1. CaNiGe (P4/nmm): r²SCAN pressure shift rate of the highest-frequency vibrational mode 4.6 cm-1/GPa, Grueneisen coefficient of the highest-lying vibrational mode 1.33, min. Grüneisen γ (modes ≥ 50 cm-1) 1.0, volumetric elastic modulus 65 GPa
2. monoclinic HoMoO4F (#14): r²SCAN high-frequency edge of the phonon DOS 997 cm^-1, zone-center wavenumber ν$_{LO}$ of the highest longitudinal mode 997 cm^-1, average phonon frequency 361 cm^-1, Debye temperature from the mean lattice vibrational frequency 692 K, widest gap in the phonon density of states 237 cm^-1, zero-point vibrational energy 67.1 meV/atom
3. Ag2MgGeS4 (I-4): r²SCAN highest electromechanical coupling k² in the thickness-shear mode 8.9 %, max. e31,f (clamped film) 0.43 C/m², maximum energy harvesting figure of merit 2.5 GPa
4. sodalite-type Na$_{4}$Ga$_{3}$Ge$_{3}$O$_{12}$Cl, at T = 300 K: r²SCAN median heat-carrier MFP 65 nm, median v$_{g}$ of heat-carrying phonons 2.4 km/s, median relaxation time of heat-carrying phonons 21 ps
5. CaCoN (P4$_{2}$/mmc): r²SCAN+U and PBEsol+U maximum polar-mode LO frequency ω$_{LO}$ 824 cm^-1
6. ilmenite-type TlSbO$_{3}$, p-type transport: r²SCAN + SOC Seebeck coefficient (1e+18 cm⁻³ doping, 600 K) 572 uV/K, Seebeck coefficient (1e+19 cm⁻³ doping, 600 K) 376 uV/K, Seebeck coefficient (1e+20 cm⁻³ doping, 600 K) 193 uV/K, Seebeck coefficient (1e+21 cm⁻³ doping, 600 K) 94 uV/K
7. wurtzite BeS (P6$_{3}$mc): r²SCAN high-frequency edge of the phonon DOS 671 cm^-1, zone-center wavenumber ν$_{LO}$ of the highest longitudinal mode 671 cm^-1, average phonon frequency 404 cm^-1, Debye temperature from the mean lattice vibrational frequency 775 K, widest gap in the phonon density of states 120 cm^-1, zero-point vibrational energy 75.1 meV/atom
8. ZrGe (Pnma): r²SCAN TCR at 300 K 0.37 % per K, volume resistivity at 77 K 3.6 μΩ-cm, electrical resistivity ρ at 300 K of a 8 nm wire oriented along the most favourable of the three axes 72 μΩ-cm, 300 K current-weighted mean free path of conduction electrons 18 nm, Drude relaxation time at 300 K 32 fs, electronic thermal conductivity from the Wiedemann–Franz law at 300 K 27 W/mK
9. Sc3As2Te (P63/mmc): PBEsol + SOC highest phonon energy ħω_max 34 meV
10. AgSnAsTe3 (P21/m): r²SCAN + SOC (remark: The undoped crystal's own electrons and holes change the coefficient by 10 μV/K or more up to 10¹⁹ per cm³ at 600 K and up to 10²⁰ at 900 K, and the second set's often at heavier doping and lower temperature too. Those values, of which some even have their sign reversed, hang on the gap, and on giving electrons and holes the same relaxation time. r2SCAN usually makes a gap too narrow. HSE06 gives these bands a gap of 0.54 eV) intrinsic carrier concentration at 300 K 3e+16 cm^-3, intrinsic carrier concentration at 600 K 4.1e+18 cm^-3, intrinsic carrier concentration at 900 K 2.7e+19 cm^-3
11. ordered In$_{0.5}$Ga$_{0.5}$Br$_{2}$ (P2/c): r²SCAN+rVV10 high-frequency edge of the phonon DOS 291 cm^-1, zone-center wavenumber ν$_{LO}$ of the highest longitudinal mode 290 cm^-1
12. InGaCr$_{2}$O$_{6}$ (R3): r²SCAN+U and HSE06 total (electronic + ionic) dielectric constant 11.8